Computed values

| Crystal | Symmetry | System | experiment | Method | Result |
|---|---|---|---|---|---|
| InS2Zr | P63/mmc, No. 194 | - | - | r2SCAN | density 4.73 g cm⁻³; energy above the lowest-energy combination of other phases 51 meV atom⁻¹; cohesion energy 4.79 eV atom⁻¹; density of states at the Fermi energy 0.52 per eV per atom |
| CdK30O16 | Fmmm, No. 69 | - | - | r2SCAN | calculated bandgap 1.71 eV |
| CdCl2F2K2 | I4/mmm, No. 139 | - | - | r2SCAN, at 0 K, by one route | spontaneous electric polarisation (P_s) 0.0 μC/cm2 |
| AcAuBi2 | P4/nmm, No. 129 | - | - | r2SCAN+rVV10 | density 11.84 g cm⁻³; cohesion energy 3.90 eV atom⁻¹; density of states at the Fermi energy 0.415 per eV per atom |
| Te5Y2Zr2 | P-3m1, No. 164 | wavelength: 800, thickness: 10 | - | PBE | lowest of the three principal plasma energies 0.92 eV; R at 800 nm 38 %; localized surface plasmon resonance quality factor −ε_1/ε_2 at 800 nm 0.00; CIELAB lightness 66; color coordinate a* -5; b* value 3 |
| PaPd2Rh | P4/mmm, No. 123 | - | - | PBEsol | mean atomic volume 16.6 Å³ per atom |
| As2La | Cc, No. 9 | - | - | DD-r2SCANH with spin-orbit coupling | calculated bandgap 1.04 eV |
| CaZnIn2 | I4/mcm | - | - | r2SCAN+rVV10 | magnetic moment per atom 0.00 Bohr magnetons per atom |
| CSc2Tl2 | P-3m1, No. 164 | - | - | PBEsol | magnetic moment per atom 0.00 Bohr magnetons per atom |
| HgS3Zn2 | P61, No. 169 | - | - | r2SCAN, of the electrons alone, at long wavelengths | refractive index anisotropy (Δn) 0.013; optical refractive index 2.501 |
| sudovikovite (PtSe2) | - | - | density 9.53 g/cm³ | r2SCAN+D4 | density 9.06 g cm⁻³; energy above the lowest-energy combination of other phases -108 meV atom⁻¹; density of states at the Fermi energy 0.03 per eV per atom |
| As4BrLiO6 | C2/m, No. 12 | - | - | r2SCAN+rVV10 | E_form -1.36 eV atom⁻¹ |